compound	symmetry	functional	remark	highest optical phonon frequency at Γ [cm⁻¹]
YTiIr$_2$	P4/mmm	HSE06	without LO-TO splitting	326